tetragonal KHCl2 in No. 140 | PBEsol | average high-frequency dielectric constant: 2.603 | n_avg (long-wavelength limit, mean over directions): 1.613 | ne − no: -0.141
monoclinic BeSiBiSb in No. 9 | PBEsol (remark: doubtful) | average high-frequency dielectric constant: 16.32 | n_avg (long-wavelength limit, mean over directions): 4.040
monoclinic Cd2Si2P3Sb in No. 5 | PBEsol (remark: doubtful) | average high-frequency dielectric constant: 12.89 | n_avg (long-wavelength limit, mean over directions): 3.591
rhombohedral Nb2KRbO6 in No. 160 | AM05 | average high-frequency dielectric constant: 5.311 | n_avg (long-wavelength limit, mean over directions): 2.304 | ne − no: -0.138
cubic HfCd6O8 in No. 225, in the unit cell of Ca6HfO8 | r2SCAN (remark: doubtful) | average high-frequency dielectric constant: 5.097 | n_avg (long-wavelength limit, mean over directions): 2.258
orthorhombic MgSiAsP in No. 24 | AK13 | average high-frequency dielectric constant: 6.946 | n_avg (long-wavelength limit, mean over directions): 2.635
monoclinic LiNa2N9 in No. 12 | r2SCAN+D3(BJ) | average high-frequency dielectric constant: 2.480 | n_avg (long-wavelength limit, mean over directions): 1.575
trigonal Th2N2Se in No. 164, uniaxial strain ∥ [1-100]: +1% | AK13 | average high-frequency dielectric constant: 7.116 | n_avg (long-wavelength limit, mean over directions): 2.667